DFT results

r2SCAN predicts that an O atom (bonded to 1 In, 1 Ga and 1 Zn; 2.71 Å from the defect) at an O vacancy holding one H (charge -1; as H on metal; the missing O was bonded to 2 Ga and 1 Zn; nearest metals Ga at 1.6 Å, Zn at 1.6 Å, Ga at 1.9 Å, Zn at 3.6 Å and Ga at 3.8 Å) in InGaZnO4 in the amorphous state (remark: such values missed their lab check; a learned potential made the glass; metals trap two of the electrons, and in HSE06 such forms are almost never as stable as charge +1; includes a lasting rearrangement of the glass) has a ¹⁷O quadrupolar coupling constant C_Q of 3.21 MHz and a quadrupolar asymmetry parameter η_Q of 0.89.
r²SCAN with semicore states gives an O atom (bonded to 4 In at 2.07 to 2.63 Å) in amorphous oxide with a metal composition of In:Ga:Zn = 2:1:1 (defect-free, melt-quenched sample 5) (remark: such values missed their lab check; a learned potential made the glass) a ¹⁷O quadrupolar coupling constant C_Q of 2.56 MHz.
r2SCAN gives an O atom (bonded to 1 In, 1 Ga and 2 Zn; 2.93 Å from the defect) at an O vacancy holding one H (charge +1; as H on metal; the missing O was bonded to 1 Ga and 2 Zn; nearest metals Ga at 1.8 Å, Zn at 2.0 Å, Zn at 2.5 Å, Zn at 3.5 Å and Zn at 3.7 Å) in amorphous oxide with a metal composition of In:Ga:Zn = 1:1:2 (remark: such values missed their lab check; a learned potential made the glass) a ¹⁷O quadrupolar coupling constant C_Q of 2.35 MHz and a quadrupolar asymmetry parameter η_Q of 0.65.
HSE06 on r²SCAN geometries gives an O atom (bonded to 1 In, 1 Ga and 1 Zn; 3.96 Å from the defect) at an O vacancy (charge 0; the missing O was bonded to 1 In, 1 Ga and 1 Zn; nearest metals Ga at 1.5 Å, Zn at 1.6 Å, In at 2.1 Å, In at 3.2 Å and In at 3.4 Å) in amorphous oxide with a metal composition of In:Ga:Zn = 4:2:3 (remark: such values missed their lab check; a learned potential made the glass) a ¹⁷O quadrupolar coupling constant C_Q of 5.76 MHz.